| Crystal | Space group | Case | Functional | Remark | Mean electron effective mass [m_e] |
|---|---|---|---|---|---|
| InAs7O12 | P1 | - | r2SCAN+D3(BJ) | - | 1.64 |
| C₅H₁₀N₁₀O₂ | P1̄ | at 1 GPa | HSE06+D3 | doubtful | 5.17 |
| perovskite potassium zinc trifluoride | Pm3̄m | +2.4% biaxial strain in the (110) plane, other dimensions held | r2SCAN | - | 0.46 |
| Ba₂Na₂Te₂Se | C2/m | - | PBEsol | doubtful | 0.25 |
| MgHgZn₂Te₄ (magnesium mercury zinc telluride) | Aem2 | - | PBEsol | - | 0.07 |
| C₃H₃BrO₂ | Cmc2₁ | at 2 GPa | PBEsol+D4 | doubtful | 2.51 |
| C₁₆H₄F₆P₂O₂ | P1̄ | - | HSE06+D3 | - | 3.36 |
| CdHgZn₆Te₈ (cadmium mercury zinc telluride) | Cm | +1.5% uniaxial strain along [010] | r2SCAN | - | 0.10 |
| HfGeN2O | Cc | -1.5% biaxial strain in the (001) plane, other dimensions held | r2SCAN | - | 0.59 |
| Sr₂CdO₃ (strontium cadmium oxide) | I4/mmm | - | HSE06 | - | 0.34 |
| Mg6SnO8 | Fm-3m | -1.5% biaxial strain in the (001) plane | r2SCAN | - | 0.37 |
| C₁₃H₁₀N₄S₅ | C2 | - | HSE06+D3(BJ) | - | 1.52 |
| Be₂Zn₃Se₅ (beryllium zinc selenide) | R3m | - | mTASK | - | 0.22 |
| C₄H₈N₁₀O₈ | P1̄ | -1.6% biaxial strain in the (010) plane | rVV10 | doubtful | 4.53 |
| indium tribromide (InBr₃) | - | sheet | HLE17 | - | 1.07 |
| perovskite-type rubidium tantalate | - | - | PBEsol | - | 0.38 |